Simulation summary

1. substitutional Si on the Cu sublattice at the (211) twin boundary in θ-CuAl2, substituting on the most open Cu site, one solute atom per 0.74 nm²: r2SCAN meta-GGA (remark: not checked against measurements) solute segregation energy, referenced to a substitutional site in bulk CuAl2 (negative values favour segregation) 0.11 eV